Simulation summary

1. C<sub>28</sub>H<sub>20</sub>N<sub>2</sub>O<sub>4</sub> (C2/c), at 3 GPa: r2SCAN+D3(BJ) (remark: without LO-TO splitting) top zone-centre optical mode 3285 cm^-1
2. CsLiHgTe<sub>2</sub> (I-4m2): DFT (r2SCAN) bulk modulus K 20 GPa
3. Pt<sub>2</sub>PdTeSe<sub>5</sub> (Cm): hybrid DFT (HSE06) calculated E<sub>g</sub> 0.00 eV
4. Au<sub>8</sub>Ag (I4/mmm), uniaxial [110] strain of +1%: DFT (r2SCAN) (remark: doubtful: the k-mesh, or the interpolation on it, may be too coarse) E<sub>strained</sub> − E<sub>unstrained</sub> 0.745 meV per atom, σ (uniaxial, tension positive) 1.354 GPa
5. KAg<sub>3</sub>ZrSe<sub>2</sub>S<sub>2</sub> (Cmm2), (001) biaxial strain, ε<sub>∥</sub> = +3%, ε<sub>⊥</sub> = 0: rev-vdW-DF2 calculated lowest direct band-gap energy E<sub>dir</sub> 1.673 eV
6. ordered Zr<sub>0.75</sub>Ti<sub>0.25</sub>S<sub>2</sub> (R-3m), at 1 GPa: HSE06+D3 calculated E<sub>g</sub> 1.22 eV
7. Ru<sub>6</sub>Al<sub>5</sub>Sn (Cmmm): SG4 volume per atom 13.7 Å3/atom
8. MoReS<sub>4</sub> (P-6m2): rev-vdW-DF2 total magnetic moment per atom 0.05 μB per atom
9. CuTlTe<sub>2</sub> (P-4m2): DFT-PBEsol volume per atom 30.7 Å3/atom
10. CdCu2GeS3Se (#1), ordered, space group P1, 50% unlike pairs: DFT (LDA) (remark: doubtful: it includes the strain energy of another functional's geometry) formation energy -0.42 eV atom⁻¹
11. α-Na<sub>2</sub>CO<sub>3</sub>, under biaxial strain of -1.5% in the (0001) plane: M06-SX calculated lowest direct band-gap energy E<sub>dir</sub> 5.245 eV
12. MoNbV<sub>2</sub>C<sub>3</sub> (R3m): MACE-MPA-0 (machine-learned potential) formation energy -0.41 eV atom⁻¹
13. NpSb (P4/mmm): DFT-PBEsol length of lattice vector a 3.951 Å, unit-cell parameter c 3.093 Å, ρ 12.34 g/cm^3, mean distance to the closest neighbouring atom 3.093 Å
14. TiGa<sub>2</sub> (Cmmm), uniaxial [010] strain of -1.2%: r2SCAN-L density of states within about 0.2 eV of the Fermi energy 0.387 states/eV per atom
15. wurtzite-stannite Cu2ZnGeS4 (Pmn21), +1.6% uniaxial strain along [010], other dimensions held: hybrid DFT (HSE06) calculated E<sub>g</sub> 1.79 eV; vs measured: unstrained Cu2ZnGeS4 (orthorhombic, Pmn21): band gap 2.0 eV
16. Pb<sub>7</sub>Se<sub>3</sub>Te<sub>4</sub> (R-3m), 14% unlike-species pairs, R-3m ordering: DFT-PBEsol formation energy -0.44 eV atom⁻¹
17. CuGeF4 (C2/c): PBE0 largest on-site spin moment 0.826 Bohr magnetons
18. BaSiCl6 (Fm-3m): hybrid DFT (HSE06) formation energy -1.59 eV atom⁻¹
19. PbMgSn2SeS3 (Cm): MGGAC directionally averaged hole effective mass (harmonic mean) 0.218 mₑ
20. Zr<sub>3</sub>Si<sub>5</sub>C<sub>8</sub> (P3m1): DFT (r2SCAN) volume per atom 12.5 Å3/atom
21. Hf<sub>4</sub>PtGa (I422): PET-OMAD-S (machine-learned potential) formation energy -0.56 eV atom⁻¹
22. Mn5In2Al (I4/mmm): DFT-PBEsol S-wave velocity of the polycrystalline material 2.930 km/s, θ<sub>D</sub>^el 405.7 K
23. Rb<sub>2</sub>MgH<sub>4</sub> (I4/mmm), constrained to the Cs<sub>2</sub>MgH<sub>4</sub> lattice: DFT-PBEsol calculated lowest direct band-gap energy E<sub>dir</sub> 3.297 eV
24. ordered SrHf<sub>0.5</sub>Zr<sub>0.5</sub>P<sub>2</sub> (Cmmm), 62% unlike-species pairs, P2/m ordering: GAM density of states within about 0.4 eV of the Fermi energy 0.263 states/eV per atom